First-principles data

PtF<sub>6</sub> (platinum(VI) fluoride) [Pnma, No. 62] / r2SCAN+rVV10 / resistivity–mean free path product along the worst axis: 58.4 ×10⁻¹⁶ Ω m² / transport spin polarization: -100 %
ThCr2Si2-type BaCo<sub>2</sub>As<sub>2</sub> / r²SCAN / resistivity–mean free path product along the worst axis: 28.7 ×10⁻¹⁶ Ω m²
Ba<sub>2</sub>Au<sub>4</sub>In<sub>3</sub>Ge [P-4m2, No. 115] / r²SCAN / resistivity–mean free path product along the worst axis: 57.7 ×10⁻¹⁶ Ω m²
BaCuIn<sub>6</sub> [P4/mmm, No. 123] / r²SCAN / resistivity–mean free path product along the worst axis: 32.3 ×10⁻¹⁶ Ω m²
WFe<sub>2</sub>Ni<sub>6</sub> [C2/m, No. 12] / r²SCAN / resistivity–mean free path product along the worst axis: 16.0 ×10⁻¹⁶ Ω m² / transport spin polarization: 19 %
BaAgSi [Immm, No. 71] / r²SCAN / resistivity–mean free path product along the worst axis: 76.5 ×10⁻¹⁶ Ω m²
Y6Ge2AsSe3 [C2/m] / r2SCAN+rVV10 / resistivity–mean free path product along the worst axis: 47.2 ×10⁻¹⁶ Ω m²
MgIrZnSi [P-3m1, No. 164] / r²SCAN / resistivity–mean free path product along the worst axis: 541 ×10⁻¹⁶ Ω m²
Pb2MgFeO6 [R3] / r2SCAN+U / resistivity–mean free path product along the worst axis: 814 ×10⁻¹⁶ Ω m²
CaIrZn<sub>11</sub> [C2/m, No. 12] / r²SCAN / resistivity–mean free path product along the worst axis: 19.3 ×10⁻¹⁶ Ω m²
BaAg2P4 [Fddd] / r²SCAN / resistivity–mean free path product along the worst axis: 135 ×10⁻¹⁶ Ω m²
Y2Ni3CuSi4 [P-4m2] / r²SCAN / resistivity–mean free path product along the worst axis: 18.1 ×10⁻¹⁶ Ω m²
Sr<sub>3</sub>Ag<sub>2</sub>Sn<sub>4</sub> [C2/m, No. 12] / r²SCAN / resistivity–mean free path product along the worst axis: 46.6 ×10⁻¹⁶ Ω m²
Cr<sub>6</sub>BC<sub>3</sub> [Amm2, No. 38] / r²SCAN / resistivity–mean free path product along the worst axis: 66.3 ×10⁻¹⁶ Ω m²
Zr5Rh4Zn [P4/mmm] / r²SCAN / resistivity–mean free path product along the worst axis: 22.5 ×10⁻¹⁶ Ω m²
Y<sub>5</sub>Mg<sub>4</sub>Al<sub>4</sub> [I4/m, No. 87] / r²SCAN / resistivity–mean free path product along the worst axis: 32.1 ×10⁻¹⁶ Ω m²
Sc<sub>8</sub>FeCo<sub>2</sub> [C2/m, No. 12] / r²SCAN / resistivity–mean free path product along the worst axis: 55.8 ×10⁻¹⁶ Ω m²
DyCuGe [P63mc] / r²SCAN / resistivity–mean free path product along the worst axis: 112 ×10⁻¹⁶ Ω m²
La<sub>2</sub>FeIr<sub>3</sub>As<sub>4</sub> [P-4m2, No. 115] / r²SCAN / resistivity–mean free path product along the worst axis: 38.0 ×10⁻¹⁶ Ω m²
ZrZn<sub>12</sub> [I4/mmm, No. 139] / r²SCAN / resistivity–mean free path product along the worst axis: 18.6 ×10⁻¹⁶ Ω m²
In4SnBi [Pmma] / r²SCAN / resistivity–mean free path product along the worst axis: 18.3 ×10⁻¹⁶ Ω m²
Sc2ZrRu3Si3 [Amm2] / r²SCAN / resistivity–mean free path product along the worst axis: 91.5 ×10⁻¹⁶ Ω m² / transport spin polarization: 15 %
Sc<sub>2</sub>Ir<sub>3</sub>Si<sub>5</sub> [Ibam, No. 72] / r²SCAN / resistivity–mean free path product along the worst axis: 33.0 ×10⁻¹⁶ Ω m²
ScMg<sub>4</sub>Ga<sub>5</sub> [P4/mmm, No. 123] / r²SCAN / resistivity–mean free path product along the worst axis: 12.6 ×10⁻¹⁶ Ω m²